Be2(SO4)F2 (#5) by r²SCAN => volumetric mass density 2.64 g cm⁻³, ΔE vs. competing phases 4 meV/atom, cohesive energy of the solid 5.11 eV/atom